r2SCAN+rVV10 run on fcc Pd(111) on a palmierite-type Ba3P2O8(0001) substrate finished: smallest cross-interface atomic separation = 2.77 Å, interface dipole (ID) = 2.42 eV
r2SCAN+rVV10 run on hexagonal Hf(10-10) on a monoclinic Y2GeO5(20-1) substrate finished: smallest cross-interface atomic separation = 2.06 Å, interface dipole (ID) = 0.994 eV
r2SCAN+rVV10 run on fcc Al(100) on a cubic Ge(100) substrate finished: smallest cross-interface atomic separation = 2.62 Å, interface dipole (ID) = -0.229 eV
r2SCAN+rVV10 run on cubic LaPd3(110) on an orthorhombic LaYO3(100) substrate finished: smallest cross-interface atomic separation = 2.18 Å, interface dipole (ID) = 0.526 eV
r2SCAN+rVV10 run on Cmcm Y3Ge4(001) on P63/mmc CaIn2P2(0001) finished: smallest cross-interface atomic separation = 2.71 Å, interface dipole (ID) = -1.27 eV
r2SCAN+rVV10 run on tetragonal TiAl(001) on an orthorhombic ThS2(100) substrate finished: smallest cross-interface atomic separation = 2.39 Å, interface dipole (ID) = -0.553 eV
r2SCAN+rVV10 run on I41/amd Mo2N(001) on F-43m CdSe(100) finished: smallest cross-interface atomic separation = 2.65 Å, interface dipole (ID) = -2.34 eV
r2SCAN+rVV10 run on tetragonal TiAl(001) on a hexagonal SrCuAs(10-10) substrate finished: smallest cross-interface atomic separation = 2.41 Å, interface dipole (ID) = 1.02 eV